DFT results

Q: What does DFT-HSE06 give for Ni2Cu4Al9 [P-3m1]?
A: The electronic density of states near the Fermi level (within about 0.4 eV) is 0.182 states/eV per atom.

Q: What does r2SCAN+D3(BJ) give for substitutional P on the S site (site 3 of 5) in NbW3S5Te3 [No. 156] (substituted fraction x = 1/15) (remark: doubtful)?
A: The electronic density of states near the Fermi level (within about 0.4 eV) is 0.370 states/eV per atom.

Q: What does DFT-PBEsol give for YCu4Ga [No. 65]?
A: The electronic density of states near the Fermi level (within about 0.4 eV) is 0.487 states/eV per atom.

Q: What does DFT-PBEsol give for AuCu I?
A: The electronic density of states near the Fermi level (within about 0.4 eV) is 0.279 states/eV per atom.

Q: What does DFT-r2SCAN give for substitutional Ta on the Hf site in ordered Hf0.5Zr1.5C [No. 164] (25% Ta substitution)?
A: The electronic density of states near the Fermi level (within about 0.4 eV) is 0.716 states/eV per atom.

Task: estimate the DFT-PBEsol result for a neutral Ag monovacancy (site 5 of 5) in Ag12Zn3Ga [No. 123] (periodic cell with 32 atoms).
Answer: electronic density of states near the Fermi level (within about 0.4 eV) 0.278 states/eV per atom

Task: estimate the SOGGA result for LaCoSnN [No. 129].
Answer: electronic density of states near the Fermi level (within about 0.4 eV) 0.752 states/eV per atom, electron spin polarization in an energy window around EF -28.50 % and largest atomic spin magnetic moment 0.379 Bohr magnetons

Q: What does vdW-DF-C09 give for Co6AlGe [No. 123]?
A: The electronic density of states near the Fermi level (within about 0.4 eV) is 1.315 states/eV per atom, the electron spin polarization in an energy window around EF is -64.41 % and the largest atomic spin magnetic moment is 1.555 Bohr magnetons.

Q: What does DFT-r2SCAN give for substitutional Au on the Mg site (4-fold site) in Mg6YAg4 [No. 187] (substituted fraction x = 1/18)?
A: The electronic density of states near the Fermi level (within about 0.4 eV) is 0.395 states/eV per atom.

Q: What does DFT-r2SCAN give for Pd5Sn [No. 65]?
A: The electronic density of states near the Fermi level (within about 0.4 eV) is 0.677 states/eV per atom.

Q: What does DFT-r2SCAN give for substitutional Lu on the In site in InBi (indium monobismuthide) [No. 129] (12.5% Lu substitution) (remark: doubtful: it relaxed to a cell whose proportions differ from the given one's by over 8%)?
A: The electronic density of states near the Fermi level (within about 0.4 eV) is 0.340 states/eV per atom.

Task: estimate the rev-vdW-DF2 result for a neutral Ag monovacancy in MgY3Ag4 [No. 123] (periodic cell with 32 atoms).
Answer: electronic density of states near the Fermi level (within about 0.4 eV) 0.798 states/eV per atom

Q: What does HISS give for substitutional Ga on the Si site (next to 2 Ge and 8 W) in ordered W5Ge0.5Si2.5 [No. 5] (substituted fraction x = 1/10)?
A: The electronic density of states near the Fermi level (within about 0.4 eV) is 0.388 states/eV per atom.

Task: estimate the DFT-HSE06 result for substitutional Mo on the vanadium site in V2W [No. 227] (substituted fraction x = 1/16).
Answer: electronic density of states near the Fermi level (within about 0.4 eV) 0.460 states/eV per atom

Q: What does DFT-r2SCAN give for In3PSb2 [P-3m1]?
A: The electronic density of states near the Fermi level (within about 0.4 eV) is 0.458 states/eV per atom.

Q: What does HISS give for a neutral C monovacancy (next to 1 Mo, 4 Ti and 1 V) in Ti6VMoC4 [No. 160] (periodic cell with 24 atoms)?
A: The electronic density of states near the Fermi level (within about 0.4 eV) is 0.493 states/eV per atom.